the gas-phase dissociative electron attachment e⁻ + SiF2(NH3) → SiF(NH3)⁻ (as loosely held pieces) + F
functional: B2GP-PLYP-D3(BJ)//ωB97X-D3(BJ)
remark: not checked against measurements
thermochemical threshold energy at 0 K: 6.18 eV

gas-phase dissociative ionization e⁻ + AuMe(PH3) → AuMe⁺ + PH3 + 2 e⁻
functional: PBE0-D3(BJ)//ωB97X-D3(BJ)
remark: not checked against measurements
thermochemical threshold energy at 0 K: 10.83 eV

the gas-phase dissociative ionization e⁻ + BaS → Ba⁺ + S + 2 e⁻
functional: B2GP-PLYP-D3(BJ)//ωB97X-D3(BJ)
remark: not checked against measurements
thermochemical threshold energy at 0 K: 9.55 eV

gas-phase dissociative electron attachment e⁻ + HfH(NMe2) → HfH + NMe2⁻
functional: PBE0-D3(BJ)//ωB97X-D3(BJ)
remark: not checked against measurements; the spin-orbit correction may lower a closed shell slightly too much
thermochemical threshold energy at 0 K: 3.68 eV

the gas-phase ion-pair formation e⁻ + TiCp(NMe2)3 → Ti(NMe2)3⁺ + Cp⁻ + e⁻
functional: ωB97M-V//ωB97X-D3(BJ)
remark: not checked against measurements
thermochemical threshold energy at 0 K: 7.24 eV

gas-phase dissociative ionization e⁻ + HfCp(OH)2 → HfCp(OH) + OH⁺ + 2 e⁻
functional: r2SCAN-D4//ωB97X-D3(BJ)
remark: not checked against measurements
thermochemical threshold energy at 0 K: 18.59 eV

the gas-phase dissociative ionization e⁻ + AlH(NH3) → AlH + NH3⁺ + 2 e⁻
functional: r2SCAN-D4//ωB97X-D3(BJ)
remark: not checked against measurements
thermochemical threshold energy at 0 K: 10.54 eV

electron-impact dissociative attachment of HfF3(NH3) gas forming HfF2(NH3) and F⁻
functional: CCSD(T)//ωB97X-D3(BJ)
remark: not checked against measurements; the spin-orbit correction may lower a closed shell slightly too much
thermochemical threshold energy at 0 K: 3.24 eV

dissociative attachment process e + ZrCl4(AsH3) → Cl + ZrCl3(AsH3)⁻ in the gas phase
functional: PBE0-D3(BJ)//ωB97X-D3(BJ)
remark: not checked against measurements
thermochemical threshold energy at 0 K: 3.28 eV

electron-impact cracking of RhF2Cl gas to RhFCl⁺ + F + 2e⁻
functional: PBE0-D3(BJ)//ωB97X-D3(BJ)
remark: not checked against measurements; a ground state's spin is unsure
thermochemical threshold energy at 0 K: 13.31 eV

EI fragmentation GaCl(NH2)2 + e⁻ → [NH2]⁺ + GaCl(NH2) + 2e⁻ (gas phase)
functional: r2SCAN-D4//ωB97X-D3(BJ)
remark: not checked against measurements
thermochemical threshold energy at 0 K: 14.61 eV

dipolar dissociation (DD) channel e⁻ + RhCl2(NH2) → Cl⁻ + [RhCl(NH2)]⁺ + e⁻ (gas phase)
functional: PBE0-D3(BJ)//ωB97X-D3(BJ)
remark: not checked against measurements; a ground state's spin is unsure
thermochemical threshold energy at 0 K: 7.95 eV

gas-phase dissociative ionization e⁻ + SnMe2(NMe2) → SnMe(NMe2)⁺ + CH3 + 2 e⁻
functional: B2GP-PLYP-D3(BJ)//ωB97X-D3(BJ)
remark: not checked against measurements
thermochemical threshold energy at 0 K: 8.63 eV

dissociative electron capture by gaseous BH2(CO) to form the BH2⁻ anion and neutral CO
functional: B2GP-PLYP-D3(BJ)//ωB97X-D3(BJ)
remark: not checked against measurements; a ground state's spin is unsure
thermochemical threshold energy at 0 K: 2.06 eV

dipolar dissociation (DD) channel e⁻ + PbH2 → H⁻ + [PbH]⁺ + e⁻ (gas phase)
functional: B2GP-PLYP-D3(BJ)//ωB97X-D3(BJ)
remark: not checked against measurements
thermochemical threshold energy at 0 K: 8.79 eV

dipolar dissociation (DD) channel e⁻ + CH2FO → H⁻ + [HCOF]⁺ + e⁻ (gas phase), parent molecule: fluoromethoxy radical
functional: PBE0-D3(BJ)//ωB97X-D3(BJ)
remark: not checked against measurements
thermochemical threshold energy at 0 K: 12.08 eV